{"compound": "Si adatom on the Si-terminated (001) surface of MnP-type RhSi", "system": "unreconstructed surface, lowest-energy termination", "method": "DFT-r2SCAN", "remark": "not checked against measurements; its lowest form is Si vacancy plus 2 × Si adatom; a lower form of the defect may exist; this ideal face wouldn't be stable in equilibrium", "Vineyard prefactor for hopping along [010] [THz]": 31, "TS imaginary frequency, magnitude, [010] direction [THz]": 4.4}
{"compound": "Al adatom on Al-terminated L12 Al3Lu(110)", "system": "unreconstructed surface, lowest-energy termination", "method": "DFT-r2SCAN", "remark": "not checked against measurements; this ideal face wouldn't be stable in equilibrium", "Vineyard prefactor for hopping across [001] [THz]": 38, "imaginary frequency of the transition state across [001] (absolute value) [THz]": 1.7}
{"compound": "silicon vacancy on the silicon-terminated (10-10) face of C40-type TaSi2", "system": "surface atoms displaced to the lowest-energy structure found in the as-cut cell", "method": "DFT-r2SCAN", "remark": "not checked against measurements; a lower form of the defect may exist; this form of the face wouldn't be stable in equilibrium", "Vineyard prefactor for hopping along [010] [THz]": 20, "TS imaginary frequency, magnitude, [010] direction [THz]": 3.8}
{"compound": "Al8Mo3", "space_group": "C2/m, No. 12", "system": "Al_Mo–V_Mo defect complex, β = 101°", "method": "DFT-r2SCAN", "remark": "not checked against measurements; a lower path may exist; uses lower magnetic states in which it wasn't relaxed; an unusually large prefactor, for which the harmonic approximation is untested", "ν0 (Vineyard), a-axis hop [THz]": 13000}
{"compound": "single iridium adatom on the iridium/silicon-terminated (010) face of MnP-structured IrSi", "system": "unreconstructed surface", "method": "DFT-r2SCAN", "remark": "not checked against measurements; the perfect crystal would probably distort at 0 K; a lower path may exist; may include the magnetism of the slab's underside; uses lower magnetic states in which it wasn't relaxed; this ideal face wouldn't be stable in equilibrium; the crystal distorts easily, so it may depend on the cell", "Vineyard prefactor for hopping across [100] [THz]": 53, "imaginary frequency of the transition state across [100] (absolute value) [THz]": 2.2}
{"compound": "Al adatom on Al-terminated D023 Al3Zr(110)", "system": "unreconstructed surface, lowest-energy termination", "method": "DFT-r2SCAN", "remark": "not checked against measurements; uses lower magnetic states in which it wasn't relaxed", "Vineyard prefactor for hopping along [-110] [THz]": 21, "TS imaginary frequency, magnitude, [-110] direction [THz]": 2.9}
{"compound": "Hf vacancy on the Hf/Si-terminated (001) surface of FeB-type HfSi", "system": "unreconstructed surface, lowest-energy termination", "method": "DFT-r2SCAN", "remark": "not checked against measurements; uses lower magnetic states in which it wasn't relaxed; this ideal face wouldn't be stable in equilibrium", "Vineyard prefactor for hopping along [010] [THz]": 30, "TS imaginary frequency, magnitude, [010] direction [THz]": 1.7}
{"compound": "the Si adatom on Ca/Si-terminated CrB-type CaSi(001)", "system": "ideal cut", "method": "DFT-r2SCAN", "remark": "not checked against measurements; uses lower magnetic states in which it wasn't relaxed; this ideal face wouldn't be stable in equilibrium", "Vineyard prefactor for hopping along [100] [THz]": 3.7, "TS imaginary frequency, magnitude, [100] direction [THz]": 1.1}
{"compound": "vacant Cu site on the (20-1) surface of C2/m-phase CuAl with mixed Al/Cu termination", "system": "outermost atoms shifted to the lowest minimum found at (1×1) periodicity, cell choice β = 125°", "method": "DFT-r2SCAN", "remark": "not checked against measurements; a lower path may exist; this form of the face wouldn't be stable in equilibrium", "Vineyard prefactor for hopping across [0-10] [THz]": 94, "imaginary frequency of the transition state across [0-10] (absolute value) [THz]": 3.2}
{"compound": "Os vacancy at the Al-terminated OsAl(100) surface (CsCl structure)", "system": "unreconstructed surface, lowest-energy termination", "method": "DFT-r2SCAN", "remark": "not checked against measurements; uses lower magnetic states in which it wasn't relaxed", "attempt frequency ν0 from Vineyard's formula [THz]": 34, "absolute value of the transition-state imaginary frequency [THz]": 3.5}
{"compound": "the Y adatom on Al/Y-terminated D019 Al3Y(0001)", "system": "ideal cut", "method": "DFT-r2SCAN", "remark": "not checked against measurements; may include the magnetism of the slab's underside; uses lower magnetic states in which it wasn't relaxed; this ideal face wouldn't be stable in equilibrium", "attempt frequency ν0 from Vineyard's formula [THz]": 400, "absolute value of the transition-state imaginary frequency [THz]": 1.8}
{"compound": "adsorbed tantalum atom on the Al-terminated (101) facet of Al3Ta in the D0_22 phase", "system": "unreconstructed surface, lowest-energy termination", "method": "DFT-r2SCAN", "remark": "not checked against measurements; its lowest form is Ta on Al's site plus Al adatom; a lower path may exist; this ideal face wouldn't be stable in equilibrium", "Vineyard prefactor for hopping along [010] [THz]": 4.9, "TS imaginary frequency, magnitude, [010] direction [THz]": 2.0}